Calculated properties

With AM05, we obtain for MoAl5 (P6322) (remark: doubtful: it includes the strain energy of another functional's geometry) an E − E(P321) of -3.15 meV/atom.